Calculated properties

niobium vanadium sulfide Nb<sub>2</sub>VS<sub>6</sub> (Cm) / rVV10 / average DOS within approximately ±0.4 eV of the Fermi level 0.486 states/eV per atom / spin polarization near the Fermi level -28.78 % / G<sub>H</sub> 25.28 GPa / Hill-averaged Young's modulus 64.83 GPa / frequency of the highest optical mode at Γ in the computed cell 372.3 cm⁻¹ / largest local spin magnetic moment μ<sub>spin</sub> 1.073 μB
Sc<sub>4</sub>NiCu<sub>2</sub>Ga intermetallic (R-3m), (11-20)-oriented surface, 11.4 Å film / r2SCAN-L (remark: doubtful: it includes the strain energy of another functional's geometry) / surface energy σ 1.3 J/m^2